MnCoPtNi5 in Pmmm, -1.5% biaxial strain in the (001) plane by DFT (PBE) => magnetic moment 1.03 μB per atom
cubic SrRuO3 in Pm-3m by DFT (PBE) => magnetic moment 0.33 μB per atom; vs measured: SrRuO3 (GdFeO3-type orthorhombic perovskite, Pnma): saturation moment per atom = 0.32 μB (approximate)